Simulation summary

aqueous oxidation of the Si-H bond of Si-H on the dimer of a nine-atom cage cut from Si(100) and capped with H (a cluster model of silicon) by peracetic acid, oxidation in a single elementary step, 1 molar etchant, 3 more waters included explicitly
functional: PBE0-D3(BJ)/SMD//B3LYP-D4
remark: this method missed its lab check; the change with temperature is unreliable; B3LYP-D4 and ωB97M-V disagree, so the saddle may be misplaced
lg(k/s⁻¹) per bond from Eyring theory at 80 °C and c(etchant) = 1 mol/L: -4.4

aqueous cleavage of the Si-N bond of Si(OH)3-NH2 (a cluster model of silicon nitride) by water (helped by NH4⁺), associative pathway, 3 additional explicit waters, etchant concentration 1 mol/L
functional: LC-ωPBE-D3(BJ)/SMD//B3LYP-D4
remark: this method missed its lab check; the change with temperature is unreliable; ωB97M-V's Si-N barriers are far below those from measured etch rates
lg(k/s⁻¹) per bond from Eyring theory at 80 °C and c(etchant) = 1 mol/L: 5.9

aqueous Si-O scission with OH⁻ as the etching species (Si(OH)2F-OSi(OH)3 cluster for SiO2), associative pathway, 3 additional explicit waters, etchant concentration 1 mol/L
functional: PBE0-D3(BJ)/SMD//B3LYP-D4
remark: this method missed its lab check; the change with temperature is unreliable
lg(k/s⁻¹) per bond from Eyring theory at 80 °C and c(etchant) = 1 mol/L: 6.2

aqueous Si-O scission with H2PO4⁻ as the etching species (Si(OSiH3)2(OH)-OSiH3 cluster for SiO2), associative pathway, 3 additional explicit waters, etchant concentration 1 mol/L
functional: LC-ωPBE-D3(BJ)/SMD//B3LYP-D4
remark: this method missed its lab check; the change with temperature is unreliable
lg(k/s⁻¹) per bond from Eyring theory at 80 °C and c(etchant) = 1 mol/L: 2.9
lg(k/s⁻¹) per bond from Eyring theory at 160 °C and c(etchant) = 1 mol/L: 2.7

aqueous Ge(OH)3-OGe(OH)3 + NH3 reaction (Ge–O cleavage, GeO2 cluster model), associative pathway, 3 additional explicit waters, etchant concentration 1 mol/L
functional: PBE0-D3(BJ)/SMD//B3LYP-D4
remark: this method missed its lab check; the change with temperature is unreliable
lg(k/s⁻¹) per bond from Eyring theory at 80 °C and c(etchant) = 1 mol/L: 2.4

F⁻-induced Ge–H bond scission in the SiGe model cluster Ge(GeH3)2(SiH3)–H in water, with 3 extra water molecules treated explicitly, 1 mol L⁻¹ etchant, direct pathway involving no adduct
functional: ωB97M-V/C-PCM//B3LYP-D4
remark: this method missed its lab check; the change with temperature is unreliable; ωB97M-V's barriers for Ge and SiGe are far above those from measured etch rates
lg(k/s⁻¹) per bond from Eyring theory at 80 °C and c(etchant) = 1 mol/L: -14.7

aqueous Sc(OH)F(H2O)-OSc(OH)2(H2O) + H3PO4 reaction (Sc–O cleavage, Sc2O3 cluster model), 3 additional explicit waters, etchant concentration 1 mol/L, via initial coordination of the entering group to the metal
functional: LC-ωPBE-D3(BJ)/SMD//B3LYP-D4
remark: this method missed its lab check; the change with temperature is unreliable; rough, as its top isn't a saddle; the metal has fewer neighbors than in many solids, so may react far more easily than its film; the metal may hold too few waters; ωB97M-V's barriers on metals are below measured ones; forms with a further bridge, which can be much lower, were left out
lg(k/s⁻¹) per bond from Eyring theory at 80 °C and c(etchant) = 1 mol/L: 8.9
lg(k/s⁻¹) per bond from Eyring theory at 160 °C and c(etchant) = 1 mol/L: 9.8

Si-O hydrolysis step in acidic wet etching of low-k OSG (modeled by the Si(CH3)2(OH)-OSi(OH)3 cluster) with aqueous H3O⁺, associative pathway, 3 additional explicit waters, etchant concentration 1 mol/L
functional: LC-ωPBE-D3(BJ)/SMD//B3LYP-D4
remark: this method missed its lab check; the change with temperature is unreliable; probably too high, as the hydronium must stay beside the bond
lg(k/s⁻¹) per bond from Eyring theory at 80 °C and c(etchant) = 1 mol/L: -4.0
lg(k/s⁻¹) per bond from Eyring theory at 160 °C and c(etchant) = 1 mol/L: -2.8

aqueous Ge–O bond hydrolysis in the SiGe oxide cluster model Ge(OH)3-OSi(OH)3, associative route in pure H₂O, 3 explicit waters in addition to the reactants
functional: r2SCAN-D4/SMD//B3LYP-D4
remark: this method missed its lab check; the change with temperature is unreliable
base-10 logarithm of the per-bond Eyring rate (s⁻¹) in neat water at 80 °C: 6.4
base-10 logarithm of the per-bond Eyring rate (s⁻¹) in neat water at 160 °C: 5.6

Si-O cleavage by aqueous HF/HCl in a Si(OSiH3)F2-OSiH3 cluster representing SiO2, explicit solvation by 3 extra waters, 1 molar etchant in preassociated form, associative channel
functional: PBE0-D3(BJ)/SMD//B3LYP-D4
remark: this method missed its lab check; the change with temperature is unreliable
log10(k_Eyring/s⁻¹) per bond at 80 °C with 1 mol/L pre-associated etchant: 3.1

the aqueous cleavage of the Ti-N bond of Ti(OH)3-NHTi(OH)3 (a cluster model of the oxidised surface of a nitride of Ti) by oxalic acid, 3 further explicit waters, etchant at 1 mol/L, a path on which the metal first binds the new group
functional: r2SCAN-D4/SMD//B3LYP-D4
remark: this method missed its lab check; the change with temperature is unreliable; rough, as its top isn't a saddle; the metal has fewer neighbors than in many solids, so may react far more easily than its film; the metal may hold too few waters; ωB97M-V's barriers on metals are below measured ones; forms with a further bridge, which can be much lower, were left out
lg(k/s⁻¹) per bond from Eyring theory at 80 °C and c(etchant) = 1 mol/L: 3.5

the aqueous cleavage of the Si-H bond of SiH(SiH3)2-H (a cluster model of silicon) by F⁻, 4 further explicit waters, etchant at 1 mol/L, associative path
functional: r2SCAN-D4/SMD//B3LYP-D4
remark: this method missed its lab check; the change with temperature is unreliable
lg(k/s⁻¹) per bond from Eyring theory at 80 °C and c(etchant) = 1 mol/L: -2.8

the aqueous cleavage of the Si-Si bond of Si(OH)2-Si on an edge of a ten-atom cage cut from silicon and capped with H, as on a (100) face (a cluster model of silicon) by HF, 3 further explicit waters, etchant at 1 mol/L, associative path
functional: LC-ωPBE-D3(BJ)/SMD//B3LYP-D4
remark: this method missed its lab check; the change with temperature is unreliable; the vibrations don't confirm a saddle
lg(k/s⁻¹) per bond from Eyring theory at 80 °C and c(etchant) = 1 mol/L: -0.4

aqueous cleavage of the Sn-O bond of Sn(CH3)(OH)2-OSn(OH)2CH3 (a cluster model of a tin-oxo resist) by HF with H3O⁺, 3 more waters included explicitly, 1 mol dm⁻³ etchant with its components already associated, metal first takes up the new ligand
functional: ωB97M-V/C-PCM//B3LYP-D4
remark: this method missed its lab check; the change with temperature is unreliable; the metal has fewer neighbors than in many solids, so may react far more easily than its film; the metal may hold too few waters; ωB97M-V's barriers on metals are below measured ones; forms with a further bridge, which can be much lower, were left out
log10(k_Eyring/s⁻¹) per bond at 80 °C with 1 mol/L pre-associated etchant: 5.0

OH⁻-induced Si–Si cleavage of SiH2(OH)-SiH2SiH3 in water (cluster model for Si), associative pathway, 3 additional explicit waters, etchant concentration 1 mol/L
functional: r2SCAN-D4/SMD//B3LYP-D4
remark: this method missed its lab check; the change with temperature is unreliable
lg(k/s⁻¹) per bond from Eyring theory at 80 °C and c(etchant) = 1 mol/L: 5.4

aqueous cleavage of the Si-Si bond of Si(OH)-Si under the dimer of a nine-atom cage cut from Si(100) and capped with H (a cluster model of silicon) by water, microsolvated by 3 additional waters, in pure water, direct adduct-free channel
functional: ωB97M-V/C-PCM//B3LYP-D4
remark: this method missed its lab check; the change with temperature is unreliable
base-10 logarithm of the per-bond Eyring rate (s⁻¹) in neat water at 80 °C: -3.4
base-10 logarithm of the per-bond Eyring rate (s⁻¹) in neat water at 160 °C: -2.1